With LDA, we obtain for CaZn2As2 [P-3m1, No. 164] ((0001) biaxial strain, ε_∥ = -3%, ε_⊥ = 0) a calculated lowest direct bandgap of 0.806 eV.